First-principles data

Compound	Symmetry	Case	Functional	Remark	Defect formation energy with EF halfway between the VBM and CBM [eV]
Bi₂O₆Sr	P3̄1m, no. 162	vacant O site, atomic chemical potentials pinned by the products of host decomposition	r²SCAN with HSE06 band edges	-	1.15
SrCa5S6	C2/m	interstitial Ca, in the growth that favours it most	r²SCAN with HSE06 band edges	further charges may be stable	1.71
ordered Hg₀.₅Cd₀.₅Se₀.₅S₀.₅	R3m, no. 160	Se-on-S antisite defect, in the growth regime where the defect forms most readily	r²SCAN+rVV10 with HSE06 band edges	Its formation energy is below zero at every Fermi level, so either the crystal takes up this defect in bulk, or a competing phase that would limit it isn't listed	-0.11
BGa₇N₈	Cm, no. 8	interstitial H atom, in the growth regime where the defect forms most readily	r²SCAN with HSE06 band edges	-	0.96
BiIn3S4	Cc	S on Bi's site, in the growth that favours it most	r²SCAN+rVV10 with HSE06 band edges	-	0.78
AgF₆MgY	P4₂nm, no. 102	Al substitutional on Mg, in the growth regime where the defect forms most readily	r²SCAN with HSE06 band edges	further charges may be stable	1.84
K2LiAlP2	Ibam	P vacancy, in the growth that favours it most	r²SCAN with HSE06 band edges	-	1.29
Bi₄O₁₁Ta₂	P1̄, no. 2	vacant O site, 2i, frac. coords. 0.48 0.45 0.69, growth conditions minimizing the defect's E_form	r²SCAN with HSE06 band edges	further charges may be stable	0.61